Calculated properties

neutral W atom interacting with a neutral Hg atom in vacuum, lowest state found, V(r)/(Z_1Z_2e²/4πε_0r) | scalar-relativistic r2SCAN (remark: not checked against measurements; lacks spin-orbit coupling, which matters here) | screening function at an interatomic distance of 1.2 Å 0.00187 | screening function at an interatomic distance of 1.3 Å 0.00133 | screening function at an interatomic distance of 1.4 Å 0.000953 | screening function at an interatomic distance of 1.5 Å 0.000686 | screening function at an interatomic distance of 1.6 Å 0.000490 | screening function at an interatomic distance of 1.8 Å 0.000247
one Nb atom on free-standing monolayer 1H-NbS2 with one S vacancy in the upper face, where it lands from above | rev-vdW-DF2 | Bader effective charge of Nb, positive for electron loss 0.77 e | Hirshfeld-partitioned spin magnetization on Nb 0.00 μB | total magnetic moment 0 μB | minimum Nb–S separation 2.38 angstrom | minimum Nb-Nb distance 2.68 angstrom
amorphous phase of In-Ga-Zn-O with 4:2:3 cation stoichiometry, O atom (bonded to 2 Ga and 2 Zn at 1.84 to 2.17 Å), defect-free quenched configuration #1 | HSE06 on r2SCAN geometries (remark: such values missed their lab check; a learned potential made the glass) | nuclear quadrupole coupling constant C_Q of ¹⁷O -2.69 MHz
H₂O on OH/H-terminated Ge(100)-(2×1), one of each per dimer, with the OH groups all on one side of the dimer row, 0.78 intact molecules per nm² | RPA+rSE@PBEsol//r2SCAN+rVV10 (remark: not checked against measurements) | adsorption energy E_ads (negative = exothermic) -0.69 eV
a-Al₂O₃ (7.2 OH/nm²) bearing O-WCl₄* from O-H* + WCl₅ → O-WCl₄* + HCl, reaction WCl4* + H2 → WHCl3* + HCl, supercell area 1.11 nm², p_gas = 10 Pa | transition-state theory on HSE06-D3(BJ)//r2SCAN+rVV10 (remark: not checked against measurements; one patch of a glass that a learned potential made; the precursor's own reaction is doubtful; the slab has a lower form) | Arrhenius activation energy of the reaction from the adsorbed state at 250 °C 0.97 eV | decadic logarithm of the rate coefficient in s⁻¹ for reaction out of the adsorbed state at 250 °C 2.4 | log10(k_−1/s⁻¹) for the reverse step at 250 °C 6.6 | E_a for desorption of the gaseous product (Arrhenius, 250 °C) 0.44 eV | log10 k in s⁻¹ for the product desorption step at 250 °C 10.9 | lg of the reactive collision probability at the surface at 250 °C -12.7
amorphous Ga-Zn oxide (Ga:Zn = 2:1), Ga atom (bonded to 5 O at 1.83 to 2.06 Å), defect-free, quenched sample 1 | LAK on r2SCAN geometries (remark: such values missed their lab check; a learned potential made the glass) | NQCC C_Q for Ga-71 -11.2 MHz
an O vacancy in amorphous In-Ga-Zn oxide (In:Ga:Zn = 1:4:1), 174-atom sample no. 1 | DD-PBE0 + transition-state theory with r2SCAN prefactors (remark: a learned potential made the glass; not checked against measurements; corrected for the glass's own relaxation; a lower path may be missing) | activation energy E_a for diffusion of the defect with charge +2 between 100 and 400 °C 2.27 eV | log10 of the pre-exponential factor of the diffusion coefficient in cm²/s, q = +2, from 100 to 400 °C -3.1
HN(CH₃)₂ adsorbate on IrSi(011) with Si termination, indexed with axes b < a < c | detailed balance with unit sticking on RPBE//rev-vdW-DF2 (remark: the same calculation in rev-vdW-DF2 missed its lab check on binding energies) | log10(k_des/s⁻¹) at 200 °C 8.6 | log10(k_des/s⁻¹) at 300 °C 10.0 | log10(k_des/s⁻¹) at 400 °C 11.0
the reaction CHCHCCHCH* + O* → CHCHCCHC* + OH* on Ni(111) | RPBE//rev-vdW-DF2 (remark: not checked against measurements) | ΔE_r (each adsorbed species calculated separately) 0.35 eV
a-WO₃ with 4.1 OH/nm² (W native oxide model), Mo(C6H6)2 adsorbed, 1.46 nm² supercell | transition-state theory on HSE06-D3(BJ)//r2SCAN+rVV10 (remark: not checked against measurements; a structure isn't fully relaxed; an electron probably moves on adsorption; its electronic state is in doubt; may be too low, as electrons probably enter the slab's coarsely sampled conduction band; one patch of a glass that a learned potential made; the adsorbed molecule is an ion) | Arrhenius activation energy of molecular desorption at 250 °C 1.26 eV | log10 of the molecular desorption rate constant in s⁻¹ at 150 °C 1.5 | log10 of the molecular desorption rate constant in s⁻¹ at 250 °C 4.4 | log10 of the molecular desorption rate constant in s⁻¹ at 350 °C 6.3 | log10 of the molecular desorption rate constant in s⁻¹ at 450 °C 7.7
the gas-phase dissociative ionization e⁻ + BuPO3H2 → CH2CH2P(O)(OH)2 + C2H5⁺ + 2 e⁻, parent molecule: butylphosphonic acid | CCSD(T)//ωB97X-D3(BJ) (remark: not checked against measurements) | 0 K thermochemical threshold energy 11.85 eV
reaction Co(EtCp)* + H* → Co* + EtCpH* on Al/Co-terminated CoAl(110), EtCpH: 1-ethylcyclopentadiene | rev-vdW-DF2 (remark: this method missed its lab check; the saddle is only one stage's, and another may be higher; DFT didn't follow the whole path) | transition-state energy relative to the separately adsorbed reactants 2.01 eV
amorphous phase of In-Ga-Zn-O with 1:3:6 cation stoichiometry, O atom (bonded to 1 In, 1 Ga and 2 Zn; to 1 In, 1 Ga and 1 Zn without the defect; 3.38 Å from the defect) at interstitial H (charge -1; as H on metal; nearest metals Zn at 1.7 Å, In at 1.9 Å, Zn at 2.8 Å, Zn at 2.9 Å and Zn at 3.2 Å) | r²SCAN (remark: such values missed their lab check; a learned potential made the glass; usually not the lowest form at this charge; the sign means little, as η is near 1) | nuclear quadrupole coupling constant C_Q of ¹⁷O -2.04 MHz | EFG tensor asymmetry 0.96
amorphous form of InGaZnO₄, Zn atom (bonded to 4 O; 3.58 Å from the defect) at an O vacancy holding one H (charge -1; as H on metal; the missing O was bonded to 1 Ga and 2 Zn; nearest metals Zn at 1.9 Å, Ga at 2.0 Å, Zn at 2.1 Å, Ga at 2.6 Å and Zn at 2.9 Å) | HSE06 on r2SCAN geometries (remark: such values missed their lab check; a learned potential made the glass; metals trap two of the electrons, and in HSE06 such forms are almost never as stable as charge +1; includes a lasting rearrangement of the glass) | ⁶⁷Zn NMR quadrupolar coupling parameter C_Q -19.8 MHz
amorphous SiO₂ surface bearing 4.1 OH groups per nm², reaction O-H* + MoF6 → O-MoF5* + HF at a full inhibitor layer of bis(dimethylamino)dimethylsilane (bound by SiMe2(NMe2)2 + H* → SiC4H12N* + C2H7N; 2.1 per nm²), supercell area 1.45 nm², p_gas = 10 Pa | transition-state theory on HSE06-D3(BJ)//r2SCAN+rVV10 (remark: not checked against measurements; its electronic state is in doubt; one patch of a glass that a learned potential made; the slab has a lower form; with estimated vibrations) | Arrhenius activation energy of the reaction from the adsorbed state at 400 °C 1.46 eV | decadic logarithm of the rate coefficient in s⁻¹ for reaction out of the adsorbed state at 400 °C 0.0 | log10(k_−1/s⁻¹) for the reverse step at 400 °C 9.8 | lg of the reactive collision probability at the surface at 400 °C -12.6
the aqueous cleavage of the Si-H bond of SiH(SiH3)2-H (a cluster model of silicon) by OH⁻, 3 further explicit waters, etchant at 1 mol/L, an alternative to the lowest path found, associative path | PBE0-D3(BJ)/SMD//B3LYP-D4 (remark: this method missed its lab check) | ΔG‡ at 25 °C (maximum rise in G from the reactants or any prior minimum) 62.8 kJ mol⁻¹
gas-phase dissociative ionization e⁻ + SiH(OMe)2 → Si(OMe)2 + H⁺ + 2 e⁻ | CCSD(T)//ωB97X-D3(BJ) (remark: not checked against measurements) | 0 K thermochemical threshold energy 15.28 eV
the gas-phase dissociation InMe3(C2H4) → InMe3 + C2H4 | B2GP-PLYP-D3(BJ)//ωB97X-D3(BJ) (remark: not checked against measurements) | ΔE_diss(0 K) 0.29 eV
first transition state in the aqueous cleavage of the Si-H bond of SiF3-H by HF, 3 further explicit waters, etchant at 1 mol/L, associative path; at this point: Si-F forms and 2 H transfers | ωB97M-V/SMD//B3LYP-D4 | Wiberg bond index (WBI) for the Si-H bond to the departing group 0.86 | partial charge on the central Si from IAO population analysis 1.85 e | IAO charge on the leaving H -0.19 e | bond order (Wiberg) of the nascent Si–F bond 0.11
the sublimation 1/2 Zn2(C8H18NO)2(Et)2(s) → ZnC10H23NO(g) (C8H18NO has SMILES CC(CC(C)(C)[O-])N(C)C), molecular crystal, space group P-1, 1 formula unit per primitive cell | rev-vdW-DF2 (remark: this method missed its lab check on differences between like compounds) | zero-point energy change on sublimation -3.4 kJ mol⁻¹
cleavage of the Hf–O bond by aqueous OH⁻ in the Hf(OH)₃-OHf(OH)₃ cluster model of HfO₂, microsolvated by 4 additional H2O, c(etchant) = 1 mol/L, bond hydrolysis | LC-ωPBE-D3(BJ)/SMD//B3LYP-D4 (remark: this method missed its lab check; the change with temperature is unreliable; the metal has fewer neighbors than in many solids, so may react far more easily than its film; the metal may hold too few waters; ωB97M-V's barriers on metals are below measured ones; forms with a further bridge, which can be much lower, were left out) | decadic logarithm of the Eyring–Polanyi rate per bond in s⁻¹ at 80 °C with etchant at 1 mol dm⁻³ 4.6
wurtzite AlN co-doped with Be (16.7% of cation sites) and Ti (16.7% of cation sites), fully relaxed, single Al₃₂Be₈Ti₈N₄₈ SQS, single domain | GGA-PBEsol (remark: not checked against measurements) | piezoelectric coefficient e33 2.51 C m⁻² | piezoelectric coefficient e31 -0.55 C m⁻² | piezoelectric coefficient e15 -0.15 C m⁻² | effective e31 of a clamped film -1.85 C m⁻²
an O vacancy with 2 N in place of 2 O beside it near the interface of amorphous Al2O3 on amorphous InGaZnO4, 1.2 Å into the amorphous Al2O3 from interface 1 | HSE (remark: one site in one model; the glass itself may hold the carrier; the defect moves or rebonds away from this site; includes a wider rearrangement of the stack; an unsure charge correction; this method missed its lab check) | ε(+4/+3) − E_VBM, a-InGaZnO₄ 0.90 eV
scission of surface-bound CH₃NH into surface-bound CH₃ and NH on Ir(111) | rev-vdW-DF2 (remark: this method missed its lab check) | forward activation barrier from the adsorbed reactant 1.70 eV
4H-SiC in P6₃mc, #186, substitutional B impurity at the C site complexed with an O interstitial, 4H polytype, charge +1, Cs symmetry, local vibrational mode: the 3rd highest of 4, mainly a stretch of Si-O, in a phonon gap | r²SCAN (remark: its lab check passed, but had no case like this) | ν_harm(¹⁸O) − ν_harm(¹⁶O) for isotopic substitution of the defect O -5.3 1/cm | Δω_harm (¹¹B→¹⁰B at defect B) 0.7 1/cm | isotope shift of the harmonic wavenumber (¹³C in place of ¹²C at a nearby C) -8.8 cm-1
wurtzite AlN co-doped with Zn (16.7% of cation sites) and Ti (16.7% of cation sites), (0001) film, +3% epitaxial strain, one Al₃₂Zn₈Ti₈N₄₈ SQS supercell | GGA-PBEsol (remark: the same calculation in r2SCAN+rVV10 missed its lab check) | high-frequency dielectric constant perpendicular to the c axis 5.88 | extraordinary component of the high-frequency dielectric tensor, E ∥ c 6.32
gas-phase dissociation GeMe3(NMe2) → GeMe3 + NMe2 | r2SCAN-D4//ωB97X-D3(BJ) (remark: not checked against measurements) | ΔE_diss(0 K) 2.94 eV
reaction 3 Ir(CH2CHCH2)3(g) + 5 SiH3N(CH3)2(g) → Ir3Si5(s) + 32/3 CH3CHCH2(g) + 5 HCN(g) + 21/2 H2(g) | optB88-vdW//rev-vdW-DF2 (remark: this method missed its lab check, putting depositions too far uphill) | electronic energy of reaction 0.24 eV | Gibbs free energy change at 200 °C for gaseous reactants and products each at 1 bar -14.00 eV | Gibbs free energy change at 300 °C for gaseous reactants and products each at 1 bar -16.62 eV | Gibbs free energy change at 400 °C for gaseous reactants and products each at 1 bar -19.23 eV
the gas-phase reaction As(nPr)3 → AsH(nPr)2 + propene | r2SCAN-D4//PBE0-D3(BJ) (remark: not checked against measurements) | ΔH‡ (298 K), one step 241.4 kJ mol⁻¹
orthorhombic titanium silicide (TiSi) in Pnma, #62, (201) facet, outer planes as cut: TiSi/Ti/Ti/TiSi at depths of 0.0/0.6/0.7/1.3 Å, axes: 6.5 × 3.6 × 5.0 Å | rev-vdW-DF2 (remark: not checked against measurements) | surface formation energy (at mid-range chemical potentials) 2.92 J/m^2 | surface formation energy (Si-poor limit) 2.84 J/m^2 | surface formation energy (Si-rich limit) 3.00 J/m^2
V_O in amorphous In-Zn-O (In:Zn = 1:1 at. ratio), E_F = E_CBM, μ = ½E(O₂) | r²SCAN (remark: a learned potential made the glass; not checked against measurements; some of its traps are shallow in r2SCAN, and may ionise in a larger cell) | root-mean-square deviation of the formation energy from its site average, charge 0 0.34 eV
gas-phase dissociation MoO2Cl(OMe) → MoO2Cl + OCH3 | B2GP-PLYP-D3(BJ)//ωB97X-D3(BJ) (remark: not checked against measurements) | ΔE_diss(0 K) 4.35 eV